Computed values

At the PBE level, Ce5Fe2B6 (R-3m) shows a formation enthalpy of -0.5 eV/atom. According to r2SCAN+rVV10, KCoO2 (I-42d) has a calculated electronic band gap of 0.2 eV.